DFT results

Task: estimate the PBE+D3(BJ) result for a two-dimensional structure of Bi<sub>2</sub>SSb<sub>2</sub>Se<sub>4</sub>Te (Pm) (1 ML) (remark: doubtful).
Answer: ionization potential 5.72 eV

Q: What does PBEsol give for neutral v<sub>Ta</sub> in Mo<sub>2</sub>N<sub>4</sub>TaW (P2/m) (cell size N<sub>atoms</sub> = 32)?
A: The density of states within about 0.4 eV of the Fermi level is 0.423 states/eV per atom.

Q: What does LDA (VWN) give for Nb<sub>3</sub>TiZr<sub>2</sub> (P-6m2)?
A: The density of states within about 0.4 eV of the Fermi level is 1.374 states/eV per atom.

Q: What does PBEsol give for Hf3MoW2N6 (P3)?
A: The volume is 11.4 Å³/atom.

Task: estimate the PBE result for neutral Ta<sub>Lu</sub> (site 1 of 2) in Lu<sub>2</sub>NbO<sub>8</sub>Ta (P2) (24-atom supercell, referenced to the pure elements).
Answer: formation energy 4.95 eV

Q: What does RPBE give for AlGa<sub>3</sub>In<sub>2</sub>N<sub>6</sub> (P31m)?
A: The hole mass (harmonic mean over directions) is 0.409 m_e.

Task: estimate the PBEsol result for Ta<sub>W</sub> (site 1 of 3) in MoO<sub>12</sub>W<sub>3</sub> (P4) (1-in-6 replacement).
Answer: calculated gap between filled and empty levels 0.000 eV

Q: What does AM05 give for MgHgF4 (Cmmm) (under -0.8% of biaxial strain in the (100) plane ({110} on the underlying tetragonal axes))?
A: The calculated widest gap near the Fermi level is 1.998 eV and the calculated gap between filled and empty levels is 1.998 eV.